First-principles data

Formula	Space group	Theory	States at the Fermi level [per eV per atom]
YPt2Si2	Fmmm	r2SCAN	0.38